According to HSE06-D3(BJ)//r2SCAN+rVV10, the reaction O-H* + O-Sn(OMe)3* → (O)2Sn(OMe)2* + MeOH (later ligand exchange; following O-H* + Sn(OMe)4 → O-Sn(OMe)3* + MeOH; the grafted Sn is bonded to one O and one OH of the surface) on hydroxylated rutile SnO2(110) with 4.7 terminal and 4.7 bridging OH groups per nm² (periodic surface cell, 1.29 nm²) (remark: not checked against measurements; sensitive to the slab's thickness; the starting surface has a lower form) has a reaction energy to the separated products of 0.91 eV, a reaction energy to separated products at the most favourable site found of 0.93 eV, a ΔEr to the adsorbed product state, prior to desorption of 0.17 eV and an energy of desorption of the gaseous product of 0.74 eV.
According to r2SCAN on r2SCAN+rVV10 geometries, the reaction La-O + HCl → La-Cl + H-O of one molecule with one La-O bond in a-LaAlO3 (site: one bond selected for low TS energy, length: 2.5 Å, attacked La neighbours: 6 O, leaving O neighbours: 1 Al + 3 La, angles to the bond at O: 91°, 111°, 141°) (remark: the same calculation in r2SCAN+rVV10 missed its lab check on reaction energies; a learned potential made the glass; other bonds change too; the search is unsure in glasses with a metal; the molecule falls apart with no barrier) has an energy of the product minus that of the free molecule plus the empty glass of -0.77 eV.